First-principles data

Task: estimate the r2SCAN+D3(BJ) result for ordered Cd0.25Hg0.25Zn0.5Te (I-4, tetragonal).
Answer: ΔH_f -0.44 eV per atom

Task: estimate the DFT-r2SCAN result for LaZnGa (P4/nmm).
Answer: ρ 6.411 g/cc, average distance from each atom to its closest neighbor 2.839 angstrom, a-axis length 4.459 angstrom, unit-cell parameter c 7.140 angstrom and average Ga-site bond length (4 nearest neighbors) 2.694 angstrom

Task: estimate the MS0 result for C2InSTi4 (P-6m2, hexagonal).
Answer: mean atomic volume 13.7 Å3/atom

Task: estimate the r2SCAN+SOC result for AgCuIn4 intermetallic (P4/mmm, tetragonal).
Answer: mean atomic volume 22.3 Å3/atom